DFT results

According to r2SCAN with semicore states, a Zn atom (bonded to 5 O at 1.93 to 2.30 Å) in amorphous oxide with a metal composition of In:Ga:Zn = 1:2:1 (quenched structure 7, no defects) (remark: such values missed their lab check; a learned potential made the glass) has a C_Q(⁶⁷Zn) of 20.9 MHz. According to LAK on r2SCAN geometries, a Zn atom (with a share of the trapped electrons; neighbours O at 1.98, 2.02 and 2.11 Å; nearest metal In at 2.62 Å; 1.27 Å from the defect) at an O vacancy (charge 0; the missing O was bonded to 2 In and 1 Zn; nearest metals Zn at 1.3 Å, In at 2.1 Å, In at 2.2 Å, Ga at 2.9 Å and Ga at 3.0 Å) in amorphous oxide with a metal composition of In:Ga:Zn = 2:1:3 (remark: such values missed their lab check; a learned potential made the glass) has a C_Q(⁶⁷Zn) of 20.3 MHz and an electric field gradient asymmetry parameter of 0.73. At the HSE06 on r2SCAN geometries level, a Zn atom (bonded to 5 O; to 4 O without the defect; 3.58 Å from the defect) at an O vacancy holding two H (charge 0; as two H on metals; the missing O was bonded to 2 Ga and 1 Zn; nearest metals Ga at 1.7 Å, Zn at 1.8 Å, Ga at 2.1 Å, Ga at 3.0 Å and Ga at 3.3 Å) in a-Ga-Zn-O (cation ratio Ga:Zn = 2:1) (remark: such values missed their lab check; a learned potential made the glass) shows a C_Q(⁶⁷Zn) of 15.6 MHz. At the HSE06 on r2SCAN geometries level, a Zn atom (bonded to 4 O; 3.10 Å from the defect) at interstitial H (charge -1; as H on metal; nearest metals Zn at 1.5 Å, Zn at 1.8 Å, Zn at 2.1 Å, Zn at 2.7 Å and Zn at 3.1 Å) in a-In-Zn-O (cation ratio In:Zn = 1:3) (remark: such values missed their lab check; a learned potential made the glass; usually not the lowest form at this charge) shows a C_Q(⁶⁷Zn) of 14.3 MHz. At the DFT-r2SCAN level, a Zn atom (bonded to 4 O; 3.88 Å from the defect) at interstitial H (charge -1; as a hydroxyl; nearest metals In at 2.6 Å, Zn at 2.6 Å, Zn at 2.6 Å, In at 2.7 Å and In at 2.8 Å) in amorphous oxide with a metal composition of In:Ga:Zn = 2:1:2 (remark: such values missed their lab check; a learned potential made the glass; it may ionize in a larger cell; metals trap two of the electrons, and in HSE06 such forms are almost never as stable as charge +1; the sign means little, as η is near 1) shows a C_Q(⁶⁷Zn) of -18.9 MHz and an electric field gradient asymmetry parameter of 0.93. At the LAK on r2SCAN geometries level, a Zn atom (neighbours O at 1.95, 1.99 and 2.07 Å; H at 1.62 Å; nearest metal Zn at 2.95 Å; 1.62 Å from the defect) at an O vacancy holding two H (charge 0; as two H on metals; the missing O was bonded to 2 In and 2 Zn; nearest metals Zn at 1.9 Å, In at 2.4 Å, Zn at 2.6 Å, In at 2.8 Å and Zn at 3.0 Å) in a-In-Zn-O (cation ratio In:Zn = 1:2) (remark: such values missed their lab check; a learned potential made the glass) shows a C_Q(⁶⁷Zn) of 19.0 MHz and an electric field gradient asymmetry parameter of 0.67. According to r2SCAN with semicore states, a Zn atom (bonded to 5 O at 1.90 to 2.33 Å) in amorphous In-Ga-Zn oxide (In:Ga:Zn = 3:2:1) (defect-free, quenched sample 6) (remark: such values missed their lab check; a learned potential made the glass) has a C_Q(⁶⁷Zn) of 23.0 MHz. At the DFT-r2SCAN level, a Zn atom (neighbours O at 1.88, 1.92 and 1.94 Å; H at 1.85 Å; nearest metal Ga at 2.88 Å; 1.85 Å from the defect) at an O vacancy holding one H (charge +1; as H on metal; the missing O was bonded to 1 In and 2 Zn; nearest metals Zn at 1.9 Å, Zn at 2.0 Å, In at 2.1 Å, In at 3.3 Å and Ga at 3.4 Å) in amorphous oxide with a metal composition of In:Ga:Zn = 3:1:2 (remark: such values missed their lab check; a learned potential made the glass; the sign means little, as η is near 1) shows a C_Q(⁶⁷Zn) of 24.0 MHz and an electric field gradient asymmetry parameter of 0.89. At the DFT-r2SCAN level, a Zn atom (bonded to 4 O; 2.64 Å from the defect) at interstitial H (charge +1; as a hydroxyl; nearest metals In at 2.5 Å, Zn at 2.5 Å, Zn at 2.6 Å, Zn at 2.8 Å and Zn at 2.8 Å) in a-In-Zn-O (cation ratio In:Zn = 1:5) (remark: such values missed their lab check; a learned potential made the glass; includes a lasting rearrangement of the glass) shows a C_Q(⁶⁷Zn) of 23.0 MHz and an electric field gradient asymmetry parameter of 0.73. At the LAK on r2SCAN geometries level, a Zn atom (bonded to 4 O at 1.90 to 2.07 Å) (the lower in coupling of 2 such) in a-Ga-Zn-O (cation ratio Ga:Zn = 1:5) (quenched structure 3, no defects) (remark: such values missed their lab check; a learned potential made the glass) shows a C_Q(⁶⁷Zn) of 22.3 MHz. At the r2SCAN with semicore states level, a Zn atom (bonded to 4 O at 1.99 to 2.08 Å) in amorphous oxide with a metal composition of In:Ga:Zn = 1:1:4 (quenched structure 6, no defects) (remark: such values missed their lab check; a learned potential made the glass) shows a C_Q(⁶⁷Zn) of 11.3 MHz. According to LAK on r2SCAN geometries, a Zn atom (bonded to 4 O; 3.25 Å from the defect) at interstitial H (charge +1; as a hydroxyl; nearest metals Ga at 2.4 Å, Ga at 2.4 Å, Ga at 2.7 Å, In at 3.1 Å and Ga at 3.1 Å) in amorphous oxide with a metal composition of In:Ga:Zn = 1:4:1 (remark: such values missed their lab check; a learned potential made the glass) has a C_Q(⁶⁷Zn) of 21.1 MHz.